Within r2SCAN+rVV10 on rescaled r2SCAN geometries, Br trapped at a vacancy of Co in CoSi in P213 (Br next to 7 Si and 6 Co, including the vacancy's formation, Br taken from Br2 gas, removed Co referred to the pure element) (remark: not checked against measurements) is found to have a solution energy (without zero-point energy) of 8.10 eV and a solution energy (with zero-point energy from r2SCAN) of 8.12 eV.
Within PBE0-D3(BJ) on r2SCAN+rVV10 geometries, one He atom in a-CaMgSi2O6 (at one cell's lowest site, centred 2.6 Å from the nearest atom of the undisturbed glass, closest contact He to O 2.65 Å) (remark: not checked against measurements; a learned potential made the glass) is found to have a solution energy (from the free gas, negative if bound) of 0.01 eV.
A niobium-on-tantalum substitution in CTa2 in P-3m1 (rich limits set by the pure elements or spontaneous vacancies, ignoring other compounds) was studied in r2SCAN (remark: not checked against measurements), where its solution energy (Ta-rich, Nb from bulk Nb) equals 0.16 eV and its solution energy (C-rich, Nb from bulk Nb) equals -0.93 eV.
A germanium-on-molybdenum substitution in CMo2 in Pbcn (rich limits set by the pure elements or spontaneous vacancies, ignoring other compounds) was studied in RPBE on r2SCAN geometries (remark: not checked against measurements), where its solution energy (Mo-rich, Ge from bulk Ge) equals 2.83 eV and its solution energy (C-rich, Ge from bulk Ge) equals 2.55 eV.